r2SCAN+rVV10 gives P42/nmc-phase ZrO2 with 12.5% La and 6.25% Si cation substitution, compensated by vacancies on 3.12% of the O sites (zero external stress, random alloy modelled by one Zr26La4Si2O62 SQS) (remark: this method missed its lab check; the polar phase is strongly distorted; the tetragonal cell is distorted, and is tetragonal only on average) an energy relative to the polar Pca21 phase of -67.2 meV per formula unit. ωB97X-D3(BJ) predicts that the gas-phase reaction SiCl3(CH2CH2CH3) + SiH3OH → SiCl2(OSiH3)(CH2CH2CH3) + HCl (second reactant: a molecular model of a lone silanol, in its smallest model; surface modeled: silica) has a Si-Cl distance (reacting bond in the first reactant) of 2.04 Å, a Si-Cl Mayer bond order (reacting bond in the first reactant) of 1.20, a Hirshfeld charge on the Si in the first reactant of 0.36 e, a H-O distance (reacting bond in the second reactant) of 0.96 Å and a H-O Mayer bond order (reacting bond in the second reactant) of 0.94. PBE0-D3(BJ)//ωB97X-D3(BJ) predicts that the gas-phase dissociative electron attachment e⁻ + GeMe3(CF3) → GeMe2(CF3) + CH3⁻ (remark: not checked against measurements) has a thermochemical threshold energy at 0 K of 3.46 eV. ωB97M-V//ωB97X-D3(BJ) predicts that the gas-phase dissociation MgH(iPr) → Mg(iPr) + H (remark: not checked against measurements) has a bond dissociation energy at 0 K of 2.96 eV. harmonic transition-state theory on rev-vdW-DF2 gives the reaction CHCCCH2CHC* → CHCCCHCHC* + H* on Rh(211) (remark: this method missed its lab check on barriers) a log10 of the forward rate constant in s⁻¹ (200 °C) of 4.2, a log10 of the forward rate constant in s⁻¹ (300 °C) of 5.8, a log10 of the forward rate constant in s⁻¹ (400 °C) of 6.9 and a log10 of the backward rate constant in s⁻¹ (300 °C, per site at unit coverages) of 3.4. DFT-r2SCAN predicts that an O atom (bonded to 2 In and 2 Zn; 3.26 Å from the defect) at interstitial H (charge +1; as a hydroxyl; nearest metals Zn at 2.4 Å, In at 2.5 Å, Zn at 2.8 Å, Zn at 2.9 Å and Ga at 3.2 Å) in low-density a-InGaZnO4 model with ρ = 4.75 g·cm⁻³ (remark: such values missed their lab check; a learned potential made the glass; includes a lasting rearrangement of the glass) has a quadrupole coupling C_Q of ¹⁷O of -2.69 MHz and a field-gradient asymmetry η of 0.56. rev-vdW-DF2 gives an ordered monolayer of the amine C18H39N (R-NH2 → RNH2*, R = octadecyl) on bare Cu2O(111) (3.23 molecules per nm², 1 per cell) (remark: this kind of calculation missed its lab check; such tilts were far too large; a non-stoichiometric surface may be more stable; includes a rearrangement of the surface) a tilt of the tails from the surface normal of 53 degrees. PBEsol ΔSCF on r2SCAN+rVV10 geometries predicts that a C atom (bonded to H, C and N; 2.6 Å above the adsorbate-free surface's top heavy atom) of intact adsorbed imidazole on surface-hydroxylated m-HfO2(-111) (2.3 OH_t and 2.3 OH_br per nm²) (adsorbate coverage of 0.76 per nm²) (remark: not checked against measurements) has a core-level C 1s binding-energy shift (relative to C bonded to H, C and N in gaseous imidazole, 1.37 and 1.37 Å from its heavy neighbours) of 0.31 eV. LAK ΔSCF on r2SCAN geometries predicts that an O atom (bonded to 1 Ti at 1.96 Å and 2 Hf at 2.00 to 2.13 Å; 2.7 Å from the defect's centre; 1.9 Å into the amorphous HfO2 from the electrode's outer plane) at interstitial F (1.8 Å into the amorphous HfO2 from the electrode's outer plane) in a stack of a-HfO2/a-SiO2 between TiN(001) electrodes with 1.7 extra O atoms per nm² (remark: atoms' shifts narrowly missed their lab check; one small model of the interface; includes a wider rearrangement of the stack; the shift's zero is unsure by a few tenths of an eV) has a core-level O 1s binding-energy shift (relative to the mean line 3 to 5.5 Å from the metal in the amorphous HfO2 without the defect) of -0.94 eV. r2SCAN+rVV10 gives tetrakis(dimethylamido)zirconium adsorbed on a full inhibitor layer of acetic acid (bound by AcOH + OH* → C2H3O2* + H2O; 4.5 per nm²), less one molecule per cell, on hydroxylated monoclinic ZrO2 (-111) surface with a bridging OH density of 4.5 nm⁻² (1.33 nm² supercell) a shortest distance from the molecule's N to the surface's H of 1.54 Å, a shortest distance from the molecule's Zr to an inhibitor's O of 2.49 Å, a height of the precursor's Zr above the undisturbed layer's top heavy atom of 0.6 Å and a net Bader charge of the adsorbed molecule of 0.11 e. LAK on r2SCAN geometries gives an In atom (bonded to 6 O; to 5 O without the defect; 2.75 Å from the defect) at an O vacancy holding two H (charge +2; as one H on metal and a hydroxyl; the missing O was bonded to 2 In and 1 Ga; nearest metals Ga at 1.9 Å, In at 2.3 Å, In at 2.3 Å, Ga at 3.6 Å and In at 3.7 Å) in amorphous In-Ga oxide (In:Ga = 1:1) (remark: such values missed their lab check, which had only other elements; a learned potential made the glass) a quadrupole coupling C_Q of ¹¹⁵In of 315 MHz. a collision-limit estimate on ωB97M(2)//PBE0-D3(BJ) gives the gas-phase reaction Ta(NEt)(OH)3 → Ta(NEt)(OH)2 + OH (remark: not checked against measurements) a log10 of an upper bound on the high-pressure rate constant in s⁻¹ (200 °C) of -38.8, a log10 of an upper bound on the high-pressure rate constant in s⁻¹ (300 °C) of -28.8 and a log10 of an upper bound on the high-pressure rate constant in s⁻¹ (400 °C) of -21.9. optB88-vdW//rev-vdW-DF2 predicts that the reaction WO((CH3)3CN)* → WO* + (CH3)3CN* on W(110) (remark: the same calculation in rev-vdW-DF2 missed its lab check; an earlier saddle may be higher) has an activation barrier from the adsorbed reactant of 0.98 eV. DFT (LDA) gives a rhombohedral-stacked WSe2 bilayer in the AbA BcB configuration (under +2% biaxial strain, stacking listed bottom to top, anions in uppercase) (remark: not checked against measurements) a valence band maximum relative to the vacuum above of -5.119 eV and a conduction band minimum relative to the vacuum above of -4.048 eV. RPBE on r2SCAN geometries predicts that Ru-site Al in amorphous Ru50Ta50 (average over sites) (remark: the same calculation in r2SCAN missed its lab check; a learned potential made the glass; only 1 site gave a value; sites were chosen for an easy hop of the host's atom) has an activation energy of the vacancy hop relative to Ru's own (barrier difference less binding) of -0.17 eV. r2SCAN-D4//ωB97X-D3(BJ) predicts that the gas-phase ion-pair formation e⁻ + AlMe(tBu) → Al(tBu)⁺ + CH3⁻ + e⁻ (remark: not checked against measurements) has a thermochemical threshold energy at 0 K of 8.94 eV. rev-vdW-DF2 gives PhSH adsorbed on bare Cu(111) (1.14 intact molecules per nm²) a shortest bond from adsorbate S to surface Cu of 2.41 Å. optB88-vdW//r2SCAN+rVV10 gives the reaction Mo(MeCp)(CO)2(NO) → Mo(MeCp)(CO)(NO)* + CO (Mo(MeCp)(CO)2(NO) = dicarbonyl(methylcyclopentadienyl)(nitrosyl)molybdenum) at a full inhibitor layer of aniline (bound by aniline + OH* → C6H6N* + H2O; 4.5 per nm²), less one molecule per cell, on amorphous Al2O3 with 7.2 OH/nm² (1.11 nm² supercell) (remark: not checked against measurements; a higher saddle may lie on the way; from a constrained structure, not a true saddle; one patch of a glass that a learned potential made; the constraint may raise the top; the slab has a lower form; the true top may be higher) a transition-state energy (relative to the separated reactants) of 2.91 eV, an activation barrier (from the adsorbed state) of 3.74 eV and a shift of the transition-state energy by the inhibitor (inhibited less uninhibited surface, each at its best site) of 2.88 eV. PBE0-D3(BJ) gives gaseous La(triaz)3 (triaz: 1,3-diisopropyltriazenido) a dipole moment of 0.70 D, a HOMO energy of -5.98 eV, a computed HOMO-LUMO gap of 5.06 eV, a zero-point energy of 1601.2 kJ/mol, a standard entropy at 298 K of 943 J/(mol K) and a harmonic wavenumber of the strongest infrared band of 1399 cm-1. ωB97M(2)//PBE0-D3(BJ) predicts that the gas-phase reaction LaBr3 → LaBr2 + Br (remark: not checked against measurements) has a bond dissociation enthalpy at 298 K of 453.5 kJ/mol. PBE0-D3(BJ)//ωB97X-D3(BJ) predicts that the EI fragmentation PtH + e⁻ → H⁺ + Pt + 2e⁻ in the gas phase (remark: not checked against measurements; a ground state's spin is unsure) has a thermochemical threshold energy at 0 K of 17.02 eV. rev-vdW-DF2 gives AlMe2Cl adsorbed on θ-TaN(0001), with a full layer of NH in the places of the next N (coverage 1.12 per nm², intact) (remark: not checked against measurements; an idealized termination) an adsorption energy (against half a free [AlMe2Cl]2 molecule) of -0.35 eV. B3LYP-D4/C-PCM gives the first intermediate in the aqueous oxidation of the In-P bond of In(OH)2(H2O)-PH2 (a cluster model of InP) by H2O2 (3 further explicit waters, etchant at 1 mol/L, multistep oxidation; at this point: with the bond whole and no new group other than water on the metal after the oxidant has split) a In-P distance (bond to the leaving group) of 2.582 Å. r2SCAN with semicore states predicts that a Zn atom (bonded to 4 O at 1.92 to 2.05 Å) in In-Ga-Zn oxide (amorphous, 2:2:1 metal atomic ratio) (sample 7, generated by quenching, no defect introduced) (remark: such values missed their lab check; a learned potential made the glass; the sign means little, as η is near 1) has a quadrupole coupling C_Q of ⁶⁷Zn of -22.4 MHz. ωB97M-V//ωB97X-D3(BJ) predicts that the gas-phase complex formed between WOCl4 and CH3OH prior to the addition step that gives W(CH3O)(OH)Cl4 (singlet spin state) (remark: not checked against measurements) has an enthalpy at 298 K relative to the separated reactants of -75.5 kJ/mol. DFT-r2SCAN gives oxygen interstitial close to the amorphous SiO2/amorphous InGaZnO4 interface (layer: amorphous InGaZnO4, distance from interface 2: 3.0 Å, bonded atoms: 1 In + 1 O (charge +1), 3 In (charge -2)) (remark: one site in one model; the glass itself may hold the carrier; includes a wider rearrangement of the stack; not converged with the cell's size; its depth differs with its charge; the same calculation in HSE06 missed its lab check) a transition level above valence band of amorphous InGaZnO4 (0/-2) of 1.31 eV. LAK on r2SCAN geometries gives SiGe (F-43m) at a substitutional In doping level of 3.7×10²⁰ cm⁻³ (Ge-site dopant fraction x = 1.56%) (non-SOC calculation, ordered alloy host at its undoped r2SCAN lattice constants, periodic neutral impurity array) (remark: not checked against measurements) a number of free holes per dopant of 1. DFT-PBEsol gives La-doped wurtzite AlN with La on 8.33% of cation sites ((0001) film, -1% biaxial strain, one Al44La4N48 SQS, single-domain) (remark: not checked against measurements) a piezoelectric constant e33 of 1.42 C/m², a piezoelectric constant e31 of -0.67 C/m², a piezoelectric constant e15 of -0.54 C/m² and a piezoelectric constant e31,f of a clamped film of -1.15 C/m². r2SCAN+rVV10 predicts that SiF2 on an otherwise clean Ru(0001) surface (0.99 intact molecules per nm²) has a deformation energy of the surface of 0.08 eV, a deformation energy of the adsorbate of 0.01 eV, an interaction energy of the deformed adsorbate and surface of -3.38 eV, a nonlocal dispersion term of the adsorption energy of -0.28 eV, a zero-point energy change on adsorption of 0.05 eV and a highest harmonic wavenumber of the adsorbate of 885 cm-1. r2SCAN+rVV10 gives a single Si atom adsorbed on TiN(111) with a complete O overlayer at the bulk-continuation N sites (remark: not checked against measurements; an idealized termination) an adsorption energy from the free atom (negative if bound) of -3.874 eV. DFT-r2SCAN predicts that a periodically ordered alloy containing 1 Mg_Si per 16 Si lattice sites in Si (Fd-3m, cubic) (F-43m Si15Mg cell, zero net charge, (111)[11-2] shear deformation with all other strains free to relax) has a strain energy (at 1.4% shear strain) of 0.4 meV/atom, a strain energy (at 3.5% shear strain) of 2.5 meV/atom, a strain energy (at 7% shear strain) of 9.9 meV/atom, a strain energy (at 10.5% shear strain) of 22.6 meV/atom, a strain energy (at 14% shear strain) of 40.1 meV/atom and a strain energy (at 17.5% shear strain) of 61.7 meV/atom. r2SCAN+rVV10//rev-vdW-DF2 predicts that the reaction Ta(C2H5)F4* → Ta(C2H4)F4* + H* on Al-terminated Al3Ta(110) (remark: the same calculation in rev-vdW-DF2 missed its lab check; the barrier may be too low, as DFT didn't follow the whole path) has an activation barrier from the adsorbed reactant of 0.81 eV.